{"formula": "ordered Ga₀.₈₇₅Al₀.₁₂₅S", "sg": "P3m1, No. 156", "case": "under biaxial strain of +2% in the (0001) plane", "xc": "rVV10", "calculated direct gap Eg,dir [eV]": 0.771}
{"formula": "MgSc₂GeO₆", "sg": "R3, No. 146", "case": "constrained to the MgSc₂HfO₆ lattice", "xc": "PBEsol", "calculated direct gap Eg,dir [eV]": 3.763}
{"formula": "ZnS (zinc sulfide)", "sg": "P3m1, No. 156", "case": "at a pressure of 2 GPa", "xc": "r2SCAN0", "calculated direct gap Eg,dir [eV]": 4.424, "experiment": "ZnS (β, F-43m) at ambient pressure: band gap 3.6 eV (0 K)"}
{"formula": "Ge₂SiN₄", "sg": "I4̄2d, No. 122", "case": "uniaxial strain ∥ [001]: -1%", "xc": "HSE06", "calculated direct gap Eg,dir [eV]": 4.446, "median of the energy distribution of optical transitions [eV]": 10.77, "E(ε) − E(0) [meV atom⁻¹]": 0.755, "applied uniaxial stress (σ > 0 for tension) [GPa]": -2.162}
{"formula": "ordered MgTiIrIn₀.₅Al₀.₅", "sg": "P4̄m2, No. 115", "xc": "GW (G0W0@PBEsol)", "calculated direct gap Eg,dir [eV]": 1.322, "median of the energy distribution of optical transitions [eV]": 2.940}
{"formula": "MgB2GeO6", "sg": "R-3", "xc": "DD-PBE0", "calculated direct gap Eg,dir [eV]": 8.125, "median of the energy distribution of optical transitions [eV]": 15.77}
{"formula": "TiPtO₄", "sg": "Cmmm, No. 65", "xc": "HSE06+D3(BJ)", "remark": "doubtful", "calculated direct gap Eg,dir [eV]": 1.349}
{"formula": "C₂₆H₈F₄N₄S₂", "sg": "P2₁/c, No. 14", "case": "at a pressure of 0.5 GPa", "xc": "HSE06+D3", "calculated direct gap Eg,dir [eV]": 0.771, "directional harmonic mean hole mass ⟨1/mh*⟩⁻¹ [m_0]": 3.079}
{"formula": "TiSnPtS6", "sg": "P-31c", "xc": "sX-LDA", "calculated direct gap Eg,dir [eV]": 1.412}
{"formula": "NbRuFeIn", "sg": "F-43m", "case": "-1.5% biaxial strain in the (001) plane", "xc": "HSE06", "calculated direct gap Eg,dir [eV]": 1.274, "E(ε) − E(0) [meV atom⁻¹]": 8.253, "direction-averaged in-plane stress σip (positive for tension) [GPa]": -5.935}
{"formula": "Si₃H₁₀Cl₂N₂O₄", "sg": "P1̄, No. 2", "xc": "TASK", "calculated direct gap Eg,dir [eV]": 6.302}
{"formula": "Pb₃Zn₂Se₂Te₃", "sg": "Imm2, No. 44", "xc": "HSE06", "calculated direct gap Eg,dir [eV]": 1.231}
{"formula": "Pb₅HgO₆", "sg": "C2/m, No. 12", "xc": "r2SCAN", "calculated direct gap Eg,dir [eV]": 1.122}
{"formula": "C₃H₅NTe₂", "sg": "P1̄, No. 2", "case": "at a pressure of 2 GPa", "xc": "evGW@r2SCAN", "calculated direct gap Eg,dir [eV]": 3.992}
{"formula": "K₅CuP₂", "sg": "R3̄m, No. 166", "xc": "HSE06", "calculated direct gap Eg,dir [eV]": 1.780}
{"formula": "CsInCdCl₆", "sg": "P312, No. 149", "case": "constrained to the CsGaCdCl₆ lattice", "xc": "DD-PBE0", "calculated direct gap Eg,dir [eV]": 6.796}
{"formula": "H₄SnNBr₃", "sg": "R3, No. 146", "xc": "PBEsol", "calculated direct gap Eg,dir [eV]": 1.224}
{"formula": "ZnCd2Sn3O6", "sg": "P4mm", "case": "at 2 GPa", "xc": "PBE0", "calculated direct gap Eg,dir [eV]": 2.279}
{"formula": "GaInO3", "sg": "R3m", "xc": "HSE06@PBE", "calculated direct gap Eg,dir [eV]": 2.154, "experiment": "GaInO3 (β-Ga2O3 type, C2/m): band gap 3.3 eV (approximate)"}
{"formula": "Ti₅Pt₄NiGe₅", "sg": "R3m, No. 160", "case": "at a pressure of 1.5 GPa", "xc": "r2SCAN", "calculated direct gap Eg,dir [eV]": 1.339}
{"formula": "AgSnCl3", "sg": "P1", "xc": "evGW0@r2SCAN", "calculated direct gap Eg,dir [eV]": 5.186}
{"formula": "C₃H₇PO₂", "sg": "P1̄, No. 2", "xc": "DD-PBE0", "calculated direct gap Eg,dir [eV]": 7.912}
{"formula": "SrAg2S2", "sg": "I41/amd", "case": "+1.5% uniaxial strain along [100]", "xc": "HSE06", "calculated direct gap Eg,dir [eV]": 3.115, "directional harmonic mean hole mass ⟨1/mh*⟩⁻¹ [m_0]": 0.540, "E(ε) − E(0) [meV atom⁻¹]": 0.711, "applied uniaxial stress (σ > 0 for tension) [GPa]": 0.695}
{"formula": "wurtzite magnesium telluride", "case": "[11̄00], [112̄0] shear strain component = +1.8%", "xc": "TASK", "calculated direct gap Eg,dir [eV]": 4.766, "experiment": "unstrained MgTe (β, wurtzite, P63mc): band gap 3.49 eV (direct)"}
{"formula": "CoTeCl", "sg": "P2₁/m, No. 11", "xc": "B3LYP", "calculated direct gap Eg,dir [eV]": 2.287}
{"formula": "LiNbO3-type lithium tantalate", "case": "[0001], [112̄0] shear strain component = +2.25%", "xc": "LAK", "calculated direct gap Eg,dir [eV]": 4.548, "experiment": "unstrained LiTaO3 (R3c): smallest direct gap 4.9 eV (298 K)"}
{"formula": "C3H12AlN", "sg": "R3m", "case": "on the lattice of C3H12GaN", "xc": "RS-DDH", "calculated direct gap Eg,dir [eV]": 8.752}
{"formula": "MgLaScO₄", "sg": "Aem2, No. 39", "xc": "PBEsol", "calculated direct gap Eg,dir [eV]": 3.553}
{"formula": "PbMg₇S₆Se₂", "sg": "P3m1, No. 156", "xc": "HSE06", "calculated direct gap Eg,dir [eV]": 2.537}
{"formula": "BaScCuSe₃", "sg": "Cmcm, No. 63", "case": "uniaxial strain ∥ [100]: +3%", "xc": "HSE06", "calculated direct gap Eg,dir [eV]": 1.912}
{"formula": "Pb₃Cd₂S₃Te₂", "sg": "R3m, No. 160", "case": "uniaxial strain ∥ [11̄00]: -1.5%", "xc": "WC", "calculated direct gap Eg,dir [eV]": 0.902}
{"formula": "Al6GaP4As3", "sg": "R3m", "xc": "HSE06", "calculated direct gap Eg,dir [eV]": 2.680}